First-principles data

Q: What does rev-vdW-DF2 give for HoPtAs (P63/mmc) (remark: 4f moments left out)?
A: The net spin moment is 0.00 μB/atom.

Task: estimate the HSE06 hybrid DFT result for BaInGeF (P4/nmm).
Answer: net spin moment 0.00 μB/atom

Q: What does r2SCAN meta-GGA give for CaBeTe2 (I-42d)?
A: The net spin moment is 0.00 μB/atom.

Task: estimate the r2SCAN+rVV10 result for Gd3AlO6 (Cmc21) (remark: the magnetic order is undecided).
Answer: net spin moment 0.70 μB/atom

Task: estimate the r2SCAN meta-GGA result for Rh5Pt4 (I4/mmm) (remark: the magnetic order is undecided).
Answer: net spin moment 0.44 μB/atom

Task: estimate the r2SCAN meta-GGA result for MnFe2B4 (Immm).
Answer: net spin moment 0.00 μB/atom

Task: estimate the r2SCAN meta-GGA result for WCo7 (P-6m2).
Answer: net spin moment 1.10 μB/atom

Task: estimate the r2SCAN meta-GGA result for Cu23Sn6 (Fm-3m).
Answer: net spin moment 0.00 μB/atom

Task: estimate the r2SCAN meta-GGA result for strontium yttrium niobate (P21/c).
Answer: net spin moment 0.00 μB/atom

Task: estimate the r2SCAN+rVV10 result for Sc3Rh4 (R-3).
Answer: net spin moment 0.00 μB/atom

Q: What does r2SCAN+rVV10 give for ScZrBi (I4/mmm)?
A: The net spin moment is 0.00 μB/atom.

Q: What does r2SCAN+U give for Li2Fe3WO8 (C2)?
A: The net spin moment is 0.00 μB/atom.

Q: What does HSE06 hybrid DFT give for PbSc2Se4 (Pnma)?
A: The net spin moment is 0.00 μB/atom.

Q: What does r2SCANh give for Cu2InGaS4 (I-4)?
A: The net spin moment is 0.00 μB/atom.

Q: What does HSE06 hybrid DFT give for CuBe2GaS4 (I-42m)?
A: The net spin moment is 0.00 μB/atom.

Q: What does r2SCAN meta-GGA give for sillenite-type Bi12AlO20?
A: The net spin moment is 0.00 μB/atom.

Task: estimate the optB86b-vdW result for PrAuSb2 (P4/nmm) (remark: 4f moments left out).
Answer: net spin moment 0.00 μB/atom

Q: What does r2SCAN meta-GGA give for RaGa2O4 (P63)?
A: The net spin moment is 0.00 μB/atom.

Task: estimate the r2SCAN+rVV10 result for InAsSe (P21/m).
Answer: net spin moment 0.00 μB/atom

Q: What does r2SCAN meta-GGA give for Cu2CdSn3S8 (R-3m)?
A: The net spin moment is 0.00 μB/atom.

Q: What does r2SCAN+U give for SrZnV2O7 (P21/c)?
A: The net spin moment is 0.00 μB/atom.

Task: estimate the r2SCAN meta-GGA result for Ti4ZnBi2 (I4/mcm).
Answer: net spin moment 0.71 μB/atom

Task: estimate the HSE06 hybrid DFT result for Ag2BeSnTe4 (I-4).
Answer: net spin moment 0.00 μB/atom

Q: What does r2SCAN+rVV10 give for AgGeAs (C2)?
A: The net spin moment is 0.00 μB/atom.

Q: What does r2SCAN meta-GGA give for orthorhombic La-4310 (Cmce) (remark: the magnetic order is undecided)?
A: The net spin moment is 0.24 μB/atom.

Q: What does DFT (PBEsol) give for disilicon dinitride oxide (Cmc21)?
A: The net spin moment is 0.00 μB/atom.

Q: What does r2SCAN meta-GGA give for FeNiAl5 (Amm2)?
A: The net spin moment is 0.00 μB/atom.

Task: estimate the r2SCAN meta-GGA result for UMg3Ir4 (P4/mmm).
Answer: net spin moment 0.07 μB/atom

Task: estimate the r2SCAN+U result for Fe2Al2Sb2O9 (Pbam).
Answer: net spin moment 0.00 μB/atom

Q: What does r2SCAN+rVV10 give for CsLaZnTe3 (Cmcm)?
A: The net spin moment is 0.00 μB/atom.

Task: estimate the r2SCAN meta-GGA result for Ca3ZnO4 (R-3c).
Answer: net spin moment 0.00 μB/atom

Q: What does r2SCAN meta-GGA give for LuMoO4 (P-1)?
A: The net spin moment is 0.00 μB/atom.